trigonal PtCo2Rb2Te6 [P-31m] by r²SCAN => shear modulus 21 GPa, Young's modulus 54 GPa
rhombohedral MoKO2 [R-3m] by r2SCAN+U => shear modulus 57 GPa, Young's modulus 146 GPa